Calculated properties

Calculations on neutral antisite In on the Sc sublattice (InSc) in tetragonal intermetallic Sc₂In₃ in #83 (supercell size: 30 atoms) with DFT-PBEsol yield an electronic density of states near the Fermi level (within about 0.4 eV) of 0.674 states/eV per atom.

Calculations on a neutral Ir-on-Ga antisite (site 1 of 2) in Ir4Ga3Al in P4/mmm (32-atom cell) with DFT-PBEsol yield an electronic density of states near the Fermi level (within about 0.4 eV) of 0.357 states/eV per atom.

With mBEEF, we obtain for neutral antisite Pd on the Au sublattice (PdAu) in tetragonal intermetallic Mg₂PdAu₄Zn in #123 (supercell size: 32 atoms) an electronic density of states near the Fermi level (within about 0.4 eV) of 0.304 states/eV per atom.

Calculations on trigonal intermetallic Ti₃Re₈Al in #156 with DFT-PBEsol yield an electronic density of states near the Fermi level (within about 0.4 eV) of 0.815 states/eV per atom.

With TM, we obtain for a Si-for-Al substitution (SiAl) in trigonal ZrNbAlC (zirconium niobium aluminum carbide) in #164 (site fraction 1/8) an electronic density of states near the Fermi level (within about 0.4 eV) of 0.377 states/eV per atom.

With DFT-HSE06, we obtain for hexagonal Mn₃Fe₂Ge₃ (manganese iron germanide) in #193 an electronic density of states near the Fermi level (within about 0.4 eV) of 0.324 states/eV per atom, a spin polarisation in the vicinity of the Fermi level of -8.36 % and a largest atomic spin magnetic moment of 3.975 μB.

With DFT-r2SCAN, we obtain for hexagonal intermetallic Ag₆InSn in #187 an electronic density of states near the Fermi level (within about 0.4 eV) of 0.277 states/eV per atom.

Calculations on a Fe-for-Pd substitution (FePd) (site 1 of 7) in orthorhombic intermetallic Pd₁₃Au₃ in #38 (site fraction 1/26) with DFT-PBEsol yield an electronic density of states near the Fermi level (within about 0.4 eV) of 1.336 states/eV per atom, a spin polarisation in the vicinity of the Fermi level of -11.16 % and a largest atomic spin magnetic moment of 3.404 μB.

Calculations on cohenite (Fe₃C) with DFT-PBEsol yield an electronic density of states near the Fermi level (within about 0.4 eV) of 0.986 states/eV per atom, a spin polarisation in the vicinity of the Fermi level of -0.61 % and a largest atomic spin magnetic moment of 1.787 μB.

Calculations on a neutral missing Pt atom (VPt) (site 4 of 4) in triclinic intermetallic Pt₈PdAl₂ in #2 (supercell size: 33 atoms) with HSEsol yield an electronic density of states near the Fermi level (within about 0.4 eV) of 0.506 states/eV per atom.

Calculations on a Ti-for-Ta substitution (TiTa) (site 1 of 4) in hexagonal Ta₂CN in #187 (Ti doping level: 12.5%) with DFT-PBEsol yield an electronic density of states near the Fermi level (within about 0.4 eV) of 0.533 states/eV per atom, a spin polarisation in the vicinity of the Fermi level of 1.17 %, a net spin magnetic moment per cell of 0.854 μB and a largest atomic spin magnetic moment of 0.450 μB.

With DFT-PBEsol, we obtain for tetragonal intermetallic Sc₂Hf₂PdPt₁₁ in #139 an electronic density of states near the Fermi level (within about 0.4 eV) of 0.447 states/eV per atom and a mixing energy relative to ScHfPt₆ and ScHfPd₆ in the P4/mmm structure of -1.993 meV atom⁻¹.

With HISS, we obtain for a neutral Ni vacancy (next to 6 Cu, 2 Ni and 4 Sn) in Ni3Cu3Sn2 in Pmmm (32-atom cell) an electronic density of states near the Fermi level (within about 0.4 eV) of 0.308 states/eV per atom.

Calculations on orthorhombic SnGe₁₃ (tin germanide) in #44 with SCAN yield an electronic density of states near the Fermi level (within about 0.4 eV) of 0.035 states/eV per atom.

Calculations on tetragonal intermetallic La₂Cu₄Ga₃Sn in #115 with r2SCAN+SOC yield an electronic density of states near the Fermi level (within about 0.4 eV) of 0.503 states/eV per atom.

With DFT-HSE06, we obtain for tetragonal intermetallic NbMoSn₄ in #140 an electronic density of states near the Fermi level (within about 0.4 eV) of 0.450 states/eV per atom.

With DFT-PBEsol, we obtain for a Zn-for-Pt substitution (ZnPt) (next to 4 Co and 8 Pt) in orthorhombic intermetallic CoPt₃ in #47 (Zn doping level: 8.33%) an electronic density of states near the Fermi level (within about 0.4 eV) of 1.158 states/eV per atom, a spin polarisation in the vicinity of the Fermi level of -33.80 %, a net spin magnetic moment per cell of 10.82 μB and a largest atomic spin magnetic moment of 1.934 μB.

With DFT-HSE06, we obtain for As substituting for Se (site 3 of 4) in CsTi5Se8 in C2/m (1 in 16) an electronic density of states near the Fermi level (within about 0.4 eV) of 0.312 states/eV per atom.

Calculations on a neutral W vacancy in WTiMo2Te8 in P-6m2 (48-atom cell) with r2SCAN+SOC yield an electronic density of states near the Fermi level (within about 0.4 eV) of 0.355 states/eV per atom.

Calculations on SnSi7C2Ge6 in Imm2 with DFT-r2SCAN yield an electronic density of states near the Fermi level (within about 0.4 eV) of 0.160 states/eV per atom.

With TM, we obtain for Ti3W5 in C2/m an electronic density of states near the Fermi level (within about 0.4 eV) of 0.965 states/eV per atom.

With SCAN+rVV10, we obtain for trigonal intermetallic Co₄Pd₃Ni₃ in #156 an electronic density of states near the Fermi level (within about 0.4 eV) of 0.885 states/eV per atom, a spin polarisation in the vicinity of the Fermi level of -65.34 % and a largest atomic spin magnetic moment of 2.036 μB.

With r2SCAN+rVV10, we obtain for a neutral missing Pd atom (Va_Pd) (site 4 of 4) in tetragonal intermetallic Ti₂VPd₉ in #123 (supercell size: 48 atoms) an electronic density of states near the Fermi level (within about 0.4 eV) of 0.433 states/eV per atom, a spin polarisation in the vicinity of the Fermi level of 42.82 %, a net spin magnetic moment per cell of 6.927 μB and a largest atomic spin magnetic moment of 2.001 μB.

With optB88-vdW, we obtain for neutral antisite Mo on the Se sublattice (MoSe) (site 8 of 8) in monoclinic TaWMo₂Se₈ (tantalum tungsten molybdenum selenide) in #8 (supercell size: 24 atoms) an electronic density of states near the Fermi level (within about 0.4 eV) of 0.133 states/eV per atom.

With BEEF-vdW, we obtain for tetragonal Ti₂Ru₄Ni₂Al₃Si in #107 an electronic density of states near the Fermi level (within about 0.4 eV) of 0.391 states/eV per atom.

With MN12-L, we obtain for Hg substituting for Au in AuAg3 in I4/mmm (1 in 8) an electronic density of states near the Fermi level (within about 0.4 eV) of 0.262 states/eV per atom.

With DFT-r2SCAN, we obtain for neutral antisite Ni on the Pd sublattice (NiPd) (next to 4 Ni and 8 Pd) in tetragonal intermetallic Pd₃Ni in #123 (supercell size: 32 atoms) an electronic density of states near the Fermi level (within about 0.4 eV) of 0.950 states/eV per atom, a spin polarisation in the vicinity of the Fermi level of -46.18 %, a net spin magnetic moment per cell of 14.96 μB and a largest atomic spin magnetic moment of 1.101 μB.

With vdW-DF-cx, we obtain for trigonal Si₁₁C in #156 an electronic density of states near the Fermi level (within about 0.4 eV) of 0.081 states/eV per atom.

With HISS, we obtain for orthorhombic NbVMoSi₂ (niobium vanadium molybdenum silicide) in #65 an electronic density of states near the Fermi level (within about 0.4 eV) of 0.381 states/eV per atom and a mixing energy relative to Nb₂MoSi₂ and V₂MoSi₂ in the P4/mbm structure of 21.33 meV atom⁻¹.

With DFT-HSE06, we obtain for a neutral missing La atom (VLa) (next to 3 As, 1 Bi and 2 Sb) in monoclinic La₄As₂SbBi in #10 (supercell size: 32 atoms) an electronic density of states near the Fermi level (within about 0.4 eV) of 0.156 states/eV per atom.

Calculations on ScZr3Zn8 in P3m1 with TM yield an electronic density of states near the Fermi level (within about 0.4 eV) of 0.932 states/eV per atom.

With DFT-PBEsol, we obtain for a neutral missing Cu atom (VCu) (next to 4 Co and 5 Ti) in tetragonal intermetallic Ti₃MoCo₂Cu₂ in #99 (supercell size: 32 atoms) an electronic density of states near the Fermi level (within about 0.4 eV) of 0.834 states/eV per atom.